Simulation summary

When Ba2Pb (Pnma) is measured, the formation enthalpy is -201 kJ/mol.
Task: estimate the DFT-PBE result for Ba2Pb (Pnma, orthorhombic).
Answer: formation energy -0.54 eV/atom

Q: What does DFT-r2SCAN give for Pt3SSe3Te2 (P3m1, trigonal) (remark: doubtful: it includes the strain energy of another functional's geometry)?
A: The formation energy is -0.37 eV/atom.

Task: estimate the DFT-PBEsol result for CaHfSb2S2 (P4mm, tetragonal) (remark: doubtful: it includes the strain energy of another functional's geometry).
Answer: formation energy -1.02 eV/atom

Task: estimate the DFT-r2SCAN result for Hf2ZrSnSe8 (I-42m).
Answer: formation energy -1.05 eV/atom

Q: What does DFT-PBE give for Ga3SbN4 (P-43m, cubic)?
A: The formation energy is -0.03 eV/atom.

Q: What does DFT-PBEsol give for AuLi2F3 (I4/mmm) (remark: doubtful: it includes the strain energy of another functional's geometry)?
A: The formation energy is -1.82 eV/atom.

Task: estimate the DFT-PBEsol result for Ba2ZrPbO6 (Fm-3m, cubic).
Answer: formation energy -2.56 eV/atom

Q: What does MACE-MPA-0 (machine-learned potential) give for GeSnO4 (P21/c, monoclinic)?
A: The formation energy is -1.77 eV/atom.

Q: What does PW91 give for Ni2SSe (P3m1, trigonal)?
A: The formation energy is -0.28 eV/atom.

Task: estimate the DFT-PBEsol result for K2HgF2Cl2 (I4/mmm, tetragonal).
Answer: formation energy -1.74 eV/atom

Task: estimate the RPBE result for LuSi2TaO8 (I-4, tetragonal) (remark: doubtful: it includes the strain energy of another functional's geometry).
Answer: formation energy -2.75 eV/atom

Q: What does DFT (LDA) give for GeSi5 (P3m1)?
A: The formation energy is 0.01 eV/atom.

Task: estimate the PET-OMAD-S+D3(BJ) (machine-learned potential) result for Mo4S3Se2Te3 (Pm, monoclinic).
Answer: formation energy -0.67 eV/atom

Task: estimate the r2SCAN+rVV10 result for GaAlNSb (R3m).
Answer: formation energy -0.17 eV/atom

Q: What does DFT-PBE give for Sn2Si4C3Ge3 (P3m1, trigonal) (remark: doubtful: it includes the strain energy of another functional's geometry)?
A: The formation energy is 0.45 eV/atom.

Q: What does DFT-r2SCAN give for NbPt2Si3 (Pmc21) (remark: doubtful: it includes the strain energy of another functional's geometry)?
A: The formation energy is -0.65 eV/atom.

Q: What does DFT-PBE give for SnGe3Te4 (Cmmm, orthorhombic)?
A: The formation energy is -0.12 eV/atom.

Q: What does DFT-PBE give for Pb2SbTaO6 (Fm-3m, cubic)?
A: The formation energy is -1.64 eV/atom.

Task: estimate the DFT-r2SCAN result for Pd6Ge2Si (P-62c, hexagonal) (remark: doubtful: it includes the strain energy of another functional's geometry).
Answer: formation energy -0.57 eV/atom

Experiment gives SnO (tetragonal, P4/nmm) a formation enthalpy of -286 kJ/mol.
Task: estimate the DFT (LDA) result for SnO (Cmc21) (remark: doubtful: it includes the strain energy of another functional's geometry).
Answer: formation energy -1.36 eV/atom

Q: What does DFT (LDA) give for La3YTi4O12 (Im-3m) (remark: doubtful: it includes the strain energy of another functional's geometry)?
A: The formation energy is -3.60 eV/atom.

Task: estimate the PET-OMAD-S (machine-learned potential) result for TaNbSe3 (P21/m).
Answer: formation energy -0.86 eV/atom

Q: What does PET-MAD-S 1.6 (machine-learned potential) give for Ga6SbPSe4 (C2/m)?
A: The formation energy is -0.29 eV/atom.

Task: estimate the DFT-r2SCAN result for VW2GeSi5 (I4mm).
Answer: formation energy -0.27 eV/atom